Calculated properties

SrSnGeO$_{5}$ (C2/c) / r²SCAN+SOC / valence spin splitting 0.00 meV / valence spin splitting coefficient α 0.00 eV Å / conduction spin splitting 0.00 meV / conduction spin splitting coefficient α 0.00 eV Å